DFT results

[r2SCAN+rVV10] clean Cu(111) surface, reaction C2H3O2* + H2 → AcOH + H* at a full inhibitor layer of acetic acid (bound by AcOH → C2H3O2* + ½ H2; 6.7 per nm²), cell footprint 1.48 nm² (remark: this method missed its lab check on layers' densities and losses): energy of the separated products relative to the separated reactants, with surface annealing = 0.64 eV
[CCSD(T)//ωB97X-D3(BJ)] the gas-phase dissociation Se(NCO)2 → Se(NCO) + NCO (remark: not checked against measurements): bond cleavage energy at 0 K = 2.51 eV
[r2SCAN+rVV10] (101)-oriented α-cristobalite SiO2 with 4.9 single surface silanol groups per square nanometer, etch step (*O)3ZrF + H2O(g) → (*O)2ZrF(OH)···*OH (H2O adding across the Zr-O back bond; Zr in place of the reacting Si atom), computational cell spanning 1.63 nm² in the surface plane (remark: this method missed its lab check on barriers): activation energy from the adsorbed state = 0.82 eV, energy of the transition state with respect to the infinitely separated reactants = -0.28 eV, back-reaction barrier = 0.12 eV
[r²SCAN] NiSi (Pnma), MnP-type structure, axes b < a < c, in biaxial tension in (100), equal strains in the plane, free along its normal: d(Ni–Ni) of the most stretched bond at a biaxial strain of 0% = 2.686 Å, d(Ni–Ni) of the most stretched bond at a biaxial strain of 0.8% = 2.718 Å, d(Ni–Ni) of the most stretched bond at a biaxial strain of 2% = 2.770 Å, d(Ni–Ni) of the most stretched bond at a biaxial strain of 4% = 2.863 Å, d(Ni–Ni) of the most stretched bond at a biaxial strain of 5% = 2.913 Å, d(Ni–Ni) of the most stretched bond at a biaxial strain of 6% = 2.979 Å
[RPBE] Ga2PtLi (#225) (remark: not checked against measurements): spin-summed Fermi surface area = 26.8 Å⁻², average Fermi velocity = 11.4 ×10⁵ m/s, density of states at the Fermi level = 0.230 states/(eV atom)
[B2GP-PLYP-D3(BJ)//ωB97X-D3(BJ)] the gas-phase dissociative ionization e⁻ + ZnH(OH) → Zn(OH)⁺ + H + 2 e⁻ (remark: not checked against measurements): thermodynamic threshold (T = 0 K) = 12.02 eV
[rev-vdW-DF2] a 3-layer stack of MoSe2 in AbA CaC AbA stacking, sites lettered from the bottom, anions in capitals, doped by two symmetric gates, carriers at 300 K, atoms held fixed (remark: not checked against measurements): carrier density in layer 1 from the bottom normalized to the total of 1×10¹³ electrons/cm² = 0.24, carrier density in layer 2 from the bottom normalized to the total of 1×10¹³ electrons/cm² = 0.52, carrier density in layer 3 from the bottom normalized to the total of 1×10¹³ electrons/cm² = 0.24, carrier density in layer 1 from the bottom normalized to the total of 3×10¹³ electrons/cm² = 0.26, carrier density in layer 2 from the bottom normalized to the total of 3×10¹³ electrons/cm² = 0.47, carrier density in layer 3 from the bottom normalized to the total of 3×10¹³ electrons/cm² = 0.26
[r2SCAN ΔSCF on r2SCAN+rVV10 geometries] clean Ir(111) surface, Si atom (in Cl3Si; bonded to 3 Cl, and to Ir of the surface) of reacted SiCl4 (split into Cl3Si (on Ir) and Cl (on Ir)), surface coverage 0.98 nm⁻² (remark: its lab check passed, but had no case like this; other products may be lower): Si 2p3/2 binding energy (referenced to the Fermi level, calibrated to one measured line) = 101.37 eV
[B3LYP-D4/C-PCM with no outer waters] [Ce(HO2)3(H2O)3] (solvent: water), roughly tricapped trigonal prismatic, doublet, ligand bound by 3 O and 3 OH, protonated at coordinated O ×3; ligand, in any protonation state: peroxide: maximum harmonic frequency ω_max = 3844 cm-1
[harmonic transition-state theory on RPBE//rev-vdW-DF2] surface reaction MoH2(ads) + H(ads) → MoH(ads) + H2(ads) on Si-terminated hexagonal MoSi2(10-11) (remark: the surface itself rearranges; an adsorbed atom has sunk below the surface; the saddle is only one stage's, and another may be higher; DFT didn't follow the whole path): log10 of the forward rate coefficient in s⁻¹ per surface site at 200 °C, for unit coverages of the reactants = 6.6, log10 of the forward rate coefficient in s⁻¹ per surface site at 300 °C, for unit coverages of the reactants = 7.8, log10 of the forward rate coefficient in s⁻¹ per surface site at 400 °C, for unit coverages of the reactants = 8.7
[RPBE ΔSCF on r2SCAN+rVV10 geometries] O-precovered Ru(0001) (0.25 ML, hcp sites, 2×2), surface O atom (bonded to 3 Ru, and to Hf of the adsorbate; 0.2 Å above the adsorbate-free surface's top heavy atom) beside the adsorbed product of the step Hf(NMe2)4 → Hf(NMe2)3* + NMe2*, surface coverage 0.99 nm⁻² (remark: its lab check passed, but had no case like this; the product may have lower forms): O 1s binding energy (referenced to the Fermi level, calibrated to one measured line) = 530.75 eV
[PBEsol] Si vacancy on the Si-terminated (111) surface of CsCl-type RuSi, unreconstructed surface, lowest-energy termination (remark: the same calculation in r2SCAN missed its lab check on pure metals' adatoms; this ideal face wouldn't be stable in equilibrium): activation energy for migration = 0.69 eV, activation energy Q for diffusion, formation plus migration, at exact stoichiometry and 300 °C = 2.33 eV
[RPBE on r2SCAN geometries] ZrN (Fm-3m), interstitial Li (remark: not checked against measurements): E_sol(Li) vs. bulk Li = 4.06 eV
[ωB97M-V//ωB97X-D3(BJ)] gas-phase DEA pathway of Co(CO)(NO) with Co(CO)⁻ as the ionic fragment and NO as the neutral fragment (remark: not checked against measurements; spin-contaminated): thermodynamic threshold (T = 0 K) = 1.28 eV
[HISS] F on O's site in amorphous InGaZnO4 (cooled at 270 K/ps), at an O site originally bonded to Ga at 1.88 Å, Ga at 1.91 Å, Zn at 2.09 Å, In at 2.28 Å (remark: a learned potential made the glass; not checked against measurements; one site in one model; may include the glass's own relaxation; the ion has left its site, so it's more like an interstitial near a neutral vacancy; includes a lasting rearrangement of the glass): (+/−) thermodynamic transition level below the conduction band edge = -0.31 eV
[r2SCAN + T-matrix and Boltzmann transport] wurtzite gallium nitride, niobium-on-gallium substitution, q = +2, n_def = 1 × 10²⁰ cm⁻³, no scattering by free carriers (remark: this method missed its lab check on dopants that give free carriers; the defect's scattering is probably a little low): average phonon-defect scattering rate at 1 THz = 0.056 ns⁻¹, average phonon-defect scattering rate at 1.5 THz = 0.29 ns⁻¹, average phonon-defect scattering rate at 2 THz = 0.90 ns⁻¹, average phonon-defect scattering rate at 3 THz = 4.7 ns⁻¹, average phonon-defect scattering rate at 4 THz = 25 ns⁻¹, average phonon-defect scattering rate at 6 THz = 31 ns⁻¹
[rev-vdW-DF2] TiHCpCl2 adsorbed on Al-terminated γ-TiAl(110): length of the longest C-C bond within the adsorbed species = 1.43 Å, longest Ti-Cl bond length in the adsorbate = 2.58 Å, Ti–H bond length in the adsorbate = 2.13 Å
[PW6B95-D3(BJ)//ωB97X-D3(BJ)] protolysis reaction TiCl4(g) + HN(CH3)2(g) → Ti(N(CH3)2)Cl3(g) + HCl(g) (remark: the same calculation in ωB97M-V missed its lab check on activation energies): enthalpy of activation at 298 K (singlet pathway, from separated reactants) = 48.1 kJ/mol
[ωB97M-V//ωB97X-D3(BJ)] gaseous Ni(MeCp)(allyl), name: (allyl)(methylcyclopentadienyl)nickel: change in cation energy upon geometry optimization from the neutral structure (cation rearranges) = -0.31 eV
[scalar-relativistic r2SCAN] two-atom system of uncharged Cu and Ga in free space, most stable electronic state found within the spin-unrestricted approach: N_α − N_β at R = 0.6 Å = 2, N_α − N_β at R = 0.7 Å = 2, N_α − N_β at R = 0.8 Å = 2, N_α − N_β at R = 0.9 Å = 2, N_α − N_β at R = 1.1 Å = 2, N_α − N_β at R = 1.2 Å = 2
[r2SCAN with half a core hole] amorphous multicomponent oxide with In, Ga and Zn cations in a mole ratio of 2:1:1, O atom (neighbours Ga at 2.01 Å (which has 5 O), In at 2.03 Å (4 O), In at 2.27 Å (5 O), In at 2.27 Å (5 O); 2.59 Å from the defect) at an O vacancy (charge 0; the missing O was bonded to 4 In; nearest metals In at 1.7 Å, In at 1.9 Å, In at 2.4 Å, In at 2.7 Å and In at 3.6 Å) (remark: such values missed their lab check; a learned potential made the glass): O K-edge NEXAFS onset shift referenced to the same atom without the defect = -0.45 eV, O K-edge absorption centroid shift relative to the same atom without the defect = -0.36 eV
[scalar-relativistic r2SCAN] two-atom system of uncharged B and Xe in free space, in the lowest electronic state located: highest occupied molecular orbital energy at a separation of 1 Å = -3.62 eV, highest occupied molecular orbital energy at a separation of 1.1 Å = -3.57 eV, highest occupied molecular orbital energy at a separation of 1.2 Å = -3.58 eV, highest occupied molecular orbital energy at a separation of 1.3 Å = -3.63 eV, highest occupied molecular orbital energy at a separation of 1.4 Å = -3.69 eV, highest occupied molecular orbital energy at a separation of 1.5 Å = -3.75 eV
[PBE0-D3(BJ)//ωB97X-D3(BJ)] gas-phase dissociative electron attachment e⁻ + GeMe3(SiCl3) → GeMe3 + SiCl3⁻ (remark: not checked against measurements): thermodynamic threshold (T = 0 K) = 0.48 eV
[r2SCAN+rVV10] SiMe2(NMe2)2 adsorbed on W(110), with half a layer of O in threefold hollows (2×1), 0.88 intact molecules per nm²: E_def,surf = 0.56 eV, distortion energy of the adsorbate, E_dist,ads = 2.05 eV, interaction energy (E_int) of the distorted fragments, adsorbate and surface = -3.62 eV, non-local van der Waals contribution to the adsorption energy = -1.06 eV
[r2SCAN+rVV10] OH/H-terminated Si(100)-(2×1) (one of each per dimer, all OH on the same side of the dimer row), band of the N-C stretch of CH3 bonded to N (mixed with the C-C stretch of CH3 bonded to C; the lower in wavenumber of 2 such; 3 modes per cell) at the reacting site after the step O-H* + Hf(NEtMe)4 → O-Hf(NEtMe)3* + HNEtMe, cell covering 1.2 square nanometres (remark: the product may have lower forms): lowest harmonic normal-mode frequency within the band = 995 cm-1, highest harmonic normal-mode frequency within the band = 1034 cm-1, harmonic vibrational frequency for an electric field normal to the surface = 1013 cm-1, infrared absorption wavenumber (harmonic approx., in-plane field) = 1007 cm-1
[r²SCAN] Al3Ru2 (#139), Os2Al3-type phase, stretched in the [100] direction under uniaxial stress conditions: lowest normal-mode frequency of a small supercell at tensile strain ε = 12.5% (centre-of-mass translations omitted, negative for an unstable mode) = 1.90 THz
[scalar-relativistic LDA] two-atom system of uncharged Sn and La in free space, most stable electronic state found, E = 0 for the dissociated atoms (remark: not checked against measurements): potential energy of interaction with the atoms 1.4 Å apart = 63.21 eV, potential energy of interaction with the atoms 1.5 Å apart = 43.28 eV, potential energy of interaction with the atoms 1.6 Å apart = 29.17 eV, potential energy of interaction with the atoms 1.8 Å apart = 11.91 eV, potential energy of interaction with the atoms 2 Å apart = 3.522 eV, potential energy of interaction with the atoms 2.2 Å apart = -0.479 eV
[r2SCAN+rVV10] free-standing (110) slab of polar orthorhombic (Pca21) ZrO2 with 8 cation layers, c-axis polarization, substitution of 2 F for one O on both sides of the slab (3 per side, cell area 37 Å²) (remark: not checked against measurements; it may have no barrier to the lower form; only metastable): interlayer separation Δz between cation planes 7 and 8 (plane 1 on the higher-vacuum-level side) = 1.673 Å
[ωB97M-V//ωB97X-D3(BJ)] gas-phase ion-pair formation e⁻ + SiMe2(nPr) → SiMe2⁻ + nPr⁺ (rearranged) + e⁻ (remark: not checked against measurements): thermodynamic threshold (T = 0 K) = 9.16 eV
[scalar-relativistic PBE0] two-atom system of uncharged Ge and Rb in free space, lowest electronic state found, classical scattering, repulsive part of the potential, vs. center-of-mass energy (remark: not checked against measurements): momentum-transfer cross section at 100 eV = 4.42 Å², momentum-transfer cross section at 300 eV = 2.63 Å², momentum-transfer cross section at 1000 eV = 1.42 Å², momentum-transfer cross section at 3000 eV = 0.747 Å²
[r2SCAN+rVV10] vitreous Al2SiO5, reaction Si-O + NH3 → Si-NH2 + H-O of one molecule with one Si-O bond, at one 1.57 Å bond picked for a low transition state, with the attacked Si bonded to 4 O, and the leaving O to 1 Si and 1 Al at an angle of 147° to the bond, with the molecule beside it, before it reacts (remark: a learned potential made the glass; other bonds change too): atoms-in-molecules (AIM) charge on the Si undergoing attack = 3.24 e, net Bader charge on the departing O = -1.62 e, q_Bader(N of the molecule) = -1.37 e, Bader charge of the transferred hydrogen = 0.49 e
[CCSD(T)//PBE0-D3(BJ)] gas-phase reaction Ge(nPr)4 → Ge(nPr)3 + nPr: DH_298 (bond dissociation enthalpy) = 329.6 kJ/mol